Calculated properties

Q: What does r2SCAN give for tetragonal CuGa3As2Se2 (P-4m2, no. 115)?
A: The bulk modulus B0 is 71 GPa.

Task: estimate the EAM (force field) result for rhombohedral Fe7Ni (R-3m, no. 166).
Answer: bulk modulus B0 165 GPa

Q: What does PET-OMAD-S (machine-learned potential) give for rhombohedral In2Ga5As7 (R3m, no. 160)?
A: The bulk modulus B0 is 59 GPa.

Q: What does MACE-MPA-0 (machine-learned potential) give for tetragonal CaCuRuGe2 (I-4m2, no. 119)?
A: The bulk modulus B0 is 88 GPa.